Computed values

hexagonal Sc8Te(10-10) in #189, 7.2 Å film by HSE06 → vacuum work function 3.4 eV
monoclinic Mo2Rh2Pt5(100) in #12, 8.2 Å film by PET-MAD-S 1.6 (machine-learned potential) → E_surf 2.3 J m-2